Simulation summary

| Crystal | Space group | System | Method | Result |
|---|---|---|---|---|
| SrGa2O4 | P21/m | (010) surface | r²SCAN | VBM depth below vacuum 5.04 eV |
| Sc4MgIn3 | #51 | - | r²SCAN+rVV10 | formation energy -0.46 eV per atom |
| Co7Ge | Cmmm | - | r²SCAN | V/N 11.2 A^3/atom |
| rhombohedral CsPbF3 | - | - | HSE | calculated direct gap Eg^dir 4.79 eV |
| CsCuZrSe3 | Cmcm | - | DD-RSH-CAM with spin-orbit coupling | calculated DD-RSH-CAM Eg(min. direct) − Eg(fundamental) 0.00 eV |
| Zn2TaN3 | #36 | - | r²SCAN+rVV10 | lowest zone-center optical phonon frequency 95 cm⁻¹; highest Γ-point phonon frequency including LO–TO splitting 850 cm⁻¹; polar coupling factor 1/ε(∞) − 1/ε(0) 0.0732 |
| Li4Ni(PO4)2 | #14 | - | r²SCAN+U | bulk modulus K 47 GPa |
| ScCrO3 | #161 | - | r²SCAN | formation energy -3.11 eV per atom |